Simulation summary

Cd3ZnS4 (cadmium zinc sulfide) [P3m1], neutral vacancy on the cadmium sublattice (VCd) (site 2 of 3), under -2.4% of biaxial strain in the (0001) plane (on the ordered crystal's own axes), 32-atom cell
functional: DFT (LDA)
avg. 1NN radial relaxation around the defect (+ outward, − inward): -0.254 Å
largest atomic shift in the host crystal: 0.262 Å

TaNbO5 (tantalum niobium oxide) [Pm], neutral vacancy on the oxygen sublattice (VO) (next to 2 Ta), under +1% of biaxial strain in the (001) plane (on the ordered crystal's own axes), 28-atom cell
functional: DFT (PBEsol)
avg. 1NN radial relaxation around the defect (+ outward, − inward): 0.119 Å
largest atomic shift in the host crystal: 0.275 Å

Co3Au intermetallic [Pm-3m], neutral vacancy on the gold sublattice (VAu), 32-atom cell
functional: DFT (PBEsol)
avg. 1NN radial relaxation around the defect (+ outward, − inward): -0.099 Å
largest atomic shift in the host crystal: 0.099 Å

Ga3AlN4 [P-43m], neutral Ga-on-Al antisite, 32-atom cell
functional: DFT (PBE)
avg. 1NN radial relaxation around the defect (+ outward, − inward): 0.055 Å
largest atomic shift in the host crystal: 0.055 Å

fluorite-type CoSi2, neutral vacancy on the cobalt sublattice (VCo), 24-atom cell
functional: DFT (PBEsol)
avg. 1NN radial relaxation around the defect (+ outward, − inward): -0.019 Å
largest atomic shift in the host crystal: 0.019 Å

Al4Hf3C6 (aluminum hafnium carbide) [R-3m], neutral vacancy on the hafnium sublattice (VHf) (site 1 of 2), 52-atom cell
functional: DFT (PBEsol)
avg. 1NN radial relaxation around the defect (+ outward, − inward): 0.082 Å
largest atomic shift in the host crystal: 0.143 Å

SnGe3S4 [Pm], neutral S vacancy (site 1 of 4), 32-atom cell
functional: rev-vdW-DF2
avg. 1NN radial relaxation around the defect (+ outward, − inward): -0.310 Å
largest atomic shift in the host crystal: 0.340 Å

CoNiCu4 intermetallic [R-3m], neutral vacancy on the nickel sublattice (VNi), 24-atom cell
functional: DFT (PBE)
avg. 1NN radial relaxation around the defect (+ outward, − inward): -0.123 Å
largest atomic shift in the host crystal: 0.147 Å

TaFeSb [I-4m2], neutral Ta-on-Fe antisite, under -0.5% of biaxial strain in the (001) plane (on the ordered crystal's own axes), 24-atom cell
functional: DFT (PBEsol)
avg. 1NN radial relaxation around the defect (+ outward, − inward): 0.107 Å
largest atomic shift in the host crystal: 0.137 Å

MgHgS2 (magnesium mercury sulfide) [P-4m2], neutral vacancy on the sulfur sublattice (VS), 32-atom cell
functional: DFT (PBE)
avg. 1NN radial relaxation around the defect (+ outward, − inward): -0.172 Å
largest atomic shift in the host crystal: 0.739 Å

HfZrC2 (hafnium zirconium carbide) [Pmmn], neutral vacancy on the carbon sublattice (VC) (next to 4 Hf and 2 Zr), 32-atom cell
functional: DFT (PBEsol)
avg. 1NN radial relaxation around the defect (+ outward, − inward): 0.077 Å
largest atomic shift in the host crystal: 0.084 Å

TiPt3SSe7 [Pm], neutral antisite sulfur on the platinum sublattice (SPt) (next to 2 S and 4 Se), 24-atom cell
functional: PBE+D3(BJ)
avg. 1NN radial relaxation around the defect (+ outward, − inward): 0.062 Å
largest atomic shift in the host crystal: 0.086 Å